formula, space group, system, method, remark, result
Ta3N5, Cmcm, "Hf_Ta, 4c site, 6 N neighbors at an average distance of 2.08 Å, Δμ_Hf = -3 eV and Δμ_Ta = -1.68 eV relative to the pure elements", r2SCAN with HSE06 band edges, not checked against measurements, formation energy E_f of the defect with charge +3 for a Fermi level at the top of the valence band -0.75 eV; formation energy E_f of the defect with charge +2 for a Fermi level at the top of the valence band 0.20 eV; formation energy E_f of the defect with charge +1 for a Fermi level at the top of the valence band 1.46 eV; formation energy E_f of the defect with charge -1 for a Fermi level at the top of the valence band 1.83 eV; defect formation energy E^f for a mid-gap Fermi level 0.70 eV
isolated neutral Zn–Pb atom pair, -, "unrestricted formalism, lowest electronic state obtained", scalar-relativistic r2SCAN, "spin-contaminated, so the true ground state's may differ", difference between the numbers of majority- and minority-spin electrons at 0.35 Å 2; difference between the numbers of majority- and minority-spin electrons at 0.4 Å 2
thermal Ru ALD on Ru(0001) using Ru(C6H6)(chd) followed by (CH3)3CNH2, -, "doses: 10 Pa for 2 s then 100 Pa for 10 s, with 5 s purges, chd: 1,3-cyclohexadiene", a mean-field microkinetic model on r2SCAN+rVV10//rev-vdW-DF2 (worse than guessing on published processes), "this model missed its lab check; the model has no sink for the precursor's carbon, so any that stays limits growth; no growth of Ru, with solid C favoured; that may be false, as this functional puts deposition too far uphill", net per-cycle Ru growth at 100 °C 0.00 atoms/nm²; net per-cycle Ru growth at 200 °C 0.00 atoms/nm²; net per-cycle Ru growth at 300 °C 0.00 atoms/nm²; net per-cycle Ru growth at 400 °C 0.00 atoms/nm²
Au, Fm-3m, Ru_Au, RPBE + defect scattering theory, it's magnetic in only some functionals, specific residual resistivity (dilute limit) 8.60 μΩ cm per at.%
a 6-atom W cluster on β-Si3N4(10-10) with 4.5 NH2 and 4.5 NH per nm², -, "lowest form found, unreacted with the surface", DFT (PBEsol), the same calculation in r2SCAN+rVV10 missed its lab check; rests on an intact structure that is metastable against reacting with the surface, "excess energy per atom relative to the bulk metal 3.13 eV; E_bind per atom, free-atom reference (positive = stable) 6.01 eV; E_frag (4 + 2 atoms, fragments adsorbed) 7.16 eV; E_frag (3 + 3 atoms, fragments adsorbed) 7.60 eV"
"Y- and Ta-codoped o-HfO2 (Pca2₁), Y at 6.25% and Ta at 6.25% of the cation sublattice", -, "(001) film, in-plane biaxial strain 0%, a single quasi-random Hf28Y2Ta2O64 configuration", r2SCAN+rVV10, -, Bader charge of Y (average) 2.25 e; Bader charge of Hf (average) 2.73 e; Bader charge of Ta (average) 3.04 e; Bader charge of O (average) -1.36 e
HfZrO4, Pc, "C on O's site next to interstitial H, polar orthorhombic phase, Hf and Zr in alternate (001) planes, charge +3, at a 3-fold site of O, C1 symmetry, local vibrational mode: the 4th highest of 5", r2SCAN meta-GGA, "its lab check passed, but had no case like this; the structure may be metastable in r2SCAN", harmonic isotopic shift Δν relative to ¹²C on ¹³C labeling of the defect's C atom -22.6 cm^-1; ¹⁶O → ¹⁸O isotope shift of the harmonic frequency for an O atom 1.44 Å from the defect C atom -14.0 cm^-1
wurtzite-type AlN with scandium substituted on 16.7% of the cation sites, -, "(0001) film, in-plane biaxial strain +1%, a single quasi-random Al40Sc8N48 configuration", DFT-LDA, not checked against measurements, "static dielectric constant in the c-plane, strain-clamped 9.08; εzz (static, z ∥ c) at constant strain 11.97"
free-standing (100) slab of polar orthorhombic (Pca21) ZrO2 with 6 cation layers, -, "polar axis: c, adsorbed H2O: 1 per face, cell area: 26 Å²", r2SCAN on r2SCAN+rVV10 geometries, the same calculation in r2SCAN+rVV10 missed its lab check, "surface energy per unit area (mean of both faces, relative to the crystal and free H2O at 0 K) 0.4 J/m^2; ΔE per adsorbed H2O with respect to the clean film (negative when adsorption is favored) -1.810 eV"
2H-MoTe2, P63/mmc, Ru on Mo's site, G0W0 from r2SCAN + r2SCAN+rVV10 relaxation energies, less sure for a partly filled d or f shell; a lower state may be missing; not converged with the cell's size; not checked against measurements, acceptor ionization energy (0/−1) 0.97 eV
P2(a) → 2 P(a) over Ir(111), -, -, RPBE//rev-vdW-DF2, not checked against measurements, reaction energy at infinite separation of the adsorbed species -1.13 eV
the Σ89 (850)[001] symmetric tilt grain boundary in fcc Al, -, -, r2SCAN + Landauer transport, this method missed its lab check, RA 0.413 fΩ m²; mean electron reflection probability 36.5 %; specific Landauer conductance (per unit area) 0.8828 ×10¹⁵ S/m²
"Si0.5Ge0.5(100)-(2×1), with one H on each dimer atom", -, "etch step (*Ge)2GeF2 + HF(g) → (*Ge)GeF3 + *GeH (HF breaking the Ge-Ge back bond; once the site has reacted with 1 HF), in-plane supercell area: 1.22 nm2", RPBE//r2SCAN+rVV10, r2SCAN+rVV10 missed its lab check on barriers; one random arrangement of the alloy, forward activation barrier starting from the adsorbed reactant 1.80 eV; ETS − E_separated reactants 1.66 eV; barrier height for the reverse reaction 1.41 eV
In-Ga-O in the amorphous phase (In:Ga at. ratio 1:1), -, "Ga atom (bonded to 6 O; 3.76 Å from the defect) at an O vacancy (charge 0; the missing O was bonded to 4 In; nearest metals In at 1.7 Å, In at 2.1 Å, In at 2.5 Å, In at 2.6 Å and Ga at 3.8 Å)", r2SCAN meta-GGA, not checked against measurements; a learned potential made the glass; includes a lasting rearrangement of the glass; with the core hole its sign may differ, Ga 1s XPS binding energy shift (initial-state approximation) referenced to the mean of all Ga sites in the defect-free film -0.09 eV; initial-state Ga 1s core-level binding energy shift relative to the same atom in the defect-free structure 0.07 eV
gas-phase dissociative ionization e⁻ + InBr3(thf) → InBr2(thf) + Br⁺ + 2 e⁻, -, thf: tetrahydrofuran, ωB97M-V//ωB97X-D3(BJ), not checked against measurements, 0 K thermochemical threshold energy 15.10 eV
amorphous In-Ga-Zn oxide (In:Ga:Zn = 1:2:1), -, "Ga atom (bonded to 5 O; 3.89 Å from the defect) at an O vacancy (charge +2; the missing O was bonded to 2 In and 1 Ga; nearest metals In at 2.4 Å, Ga at 2.6 Å, Ga at 2.8 Å, In at 3.0 Å and Ga at 3.2 Å)", LAK on r2SCAN geometries, such values missed their lab check; a learned potential made the glass, NQCC C_Q for Ga-71 -13.0 MHz
F-atom loss on electron ionization of gaseous SiF2(OH)2 (products: SiF(OH)2⁺ + F + 2 e⁻), -, -, B2GP-PLYP-D3(BJ)//ωB97X-D3(BJ), not checked against measurements, 0 K thermochemical threshold energy 14.38 eV
isolated neutral Sr–Ta atom pair, -, "lowest electronic state found, classical scattering, repulsive part of the potential, vs. center-of-mass energy", scalar-relativistic ωB97M-V, not checked against measurements, momentum transfer cross-section σmt at a collision energy of 100 eV 5.10 Å²; momentum transfer cross-section σmt at a collision energy of 300 eV 3.25 Å²; momentum transfer cross-section σmt at a collision energy of 1000 eV 1.83 Å²; momentum transfer cross-section σmt at a collision energy of 3000 eV 1.01 Å²
4H-SiC, P6_3mc, "nearest-neighbor O_i–O_i pair, 4H polytype, charge -1, spin 1/2, about C1 symmetry, nucleus: C with 4 Si at 1.84 to 2.00 Å and 1 O at 2.10 Å, with the most spin", DD-PBE0 on HSE06 geometries, this charge is never the stable one, isotropic ¹³C hyperfine coupling constant 74.7 MHz; ¹³C anisotropic hyperfine parameter b (A∥ = a + 2b) 36.8 MHz; integrated spin magnetization in the atom's Voronoi volume 0.356 electrons
aqueous ligand substitution [Hf(OH)4(H2O)2] + H4SiO4 → [Hf(H3SiO4)(OH)3(H2O)2] + H2O, -, "ligand, in any protonation state: silicate", ωB97M-V/SMD//B3LYP-D4 with no outer waters, "not checked against measurements, and ωB97M-V/SMD's mean absolute error on binding constants is 8.1 log units", common logarithm of the reaction equilibrium constant at 25 °C 4.2; standard reaction free energy ΔG° at 25 °C -23.9 kJ mol⁻¹
amorphous In-Ga-Zn oxide (In:Ga:Zn = 5:1:3), -, "In atom (bonded to 6 O; 3.91 Å from the defect) at an O vacancy (charge 0; the missing O was bonded to 2 In and 1 Zn; nearest metals In at 1.4 Å, In at 2.1 Å, Zn at 2.2 Å, In at 3.2 Å and Zn at 3.3 Å)", r2SCAN meta-GGA, not checked against measurements; a learned potential made the glass; with the core hole its sign may differ, In 1s XPS binding energy shift (initial-state approximation) referenced to the mean of all In sites in the defect-free film -0.10 eV; initial-state In 1s core-level binding energy shift relative to the same atom in the defect-free structure 0.07 eV
normal-density amorphous SiO2 generated by bond switching, -, "reaction Si-O + HF → Si-F + H-O of one molecule with one Si-O bond, average of 3 typical bonds", rev-vdW-DF2 on r2SCAN+rVV10 geometries, "barely checked against measurements; the glass is a bond-switching model; probably about 0.2 eV too low, to judge by coupled cluster on molecules", transition-state energy relative to the gas-phase molecule and pristine glass 1.14 eV; reaction barrier measured from the molecule's most stable state beside the bond 1.44 eV
amorphous In-Zn oxide (In:Zn = 1:3), -, "O atom (bonded to 4 In; 3.63 Å from the defect) at interstitial H (charge +1; as a hydroxyl; nearest metals Zn at 2.4 Å, Zn at 2.5 Å, Zn at 2.6 Å, In at 2.7 Å and Zn at 2.8 Å)", HSE06 on r2SCAN geometries, such values missed their lab check; a learned potential made the glass; includes a lasting rearrangement of the glass, ¹⁷O QCC (C_Q) 3.68 MHz
"amorphous Ta2O5 with OH (rearranged, 1.6 HF adsorbed per nm²)", -, "removal of one surface atom as H2O(g), in-plane supercell area: 1.27 nm2", HSE06//r2SCAN+rVV10, not checked against measurements; an upper bound; one patch of a glass that a learned potential made, "lowest removal energy found among the sites, with any ligands supplied by the surface 0.82 eV"